Calculated properties

Compound	Space group	Case	Method	Remark	Result
BaNCTeCl	P21/m	+1.2% biaxial strain in the (100) plane	mBJ	doubtful	orientationally averaged effective hole mass (harmonic average) 2.117 m₀
ordered YIn₀.₅Al₀.₅N₂	P3m1, trigonal	-	GW (G₀W₀@PBE)	-	computed band gap 1.84 eV